compound, space group, system, theory, remark, work function φ [eV], measured
(001)-oriented rocksalt NbC surface, "Fm-3m, No. 225", film thickness 6.7 Å, r2SCAN meta-GGA, -, 3.47, NbC (Fm-3m): work function = 4.02 eV (298 K)
(010)-oriented Ge1 Pt1 Si1 Ti1 surface, "Pmc21, No. 26", film thickness 13.1 Å, r2SCAN meta-GGA, -, 4.83, -
(001)-oriented orthorhombic Ca2Sn surface, -, film thickness 19.2 Å, DFT (PBE), -, 3.22, -
(001)-oriented Mo2 W1 surface, "Fmmm, No. 69", film thickness 13.3 Å, DFT-LDA, -, 4.50, -
vulcanite (CuTe), -, "two-dimensional crystal, 1 layer thick", revPBE+D3(BJ), -, 4.37, -
Sn1 Te2, -, two-dimensional crystal, r2SCAN meta-GGA, doubtful, 5.36, -
(001)-oriented Re1 S1 Te1 surface, "F-43m, No. 216", film thickness 15.2 Å, DFT (PBE), -, 4.71, -
(11-20)-oriented NiAs-type ZrTe surface, -, film thickness 7.5 Å, DFT (PBE), -, 3.81, -